Computed values

Ni at the Rh(111)/β-Si3N4(0001) coincidence interface, 1.56 nm² of interface per solute atom, surface cell ratio 25:3, relative rotation 30°, residual Si3N4 strain 2% / 2%
functional: DFT (PBEsol)
remark: not checked against measurements; an idealized interface, with no sites tried inside the Si3N4
minimum segregation energy over all sites, relative to a substitutional site in bulk Rh (negative if bound): -0.38 eV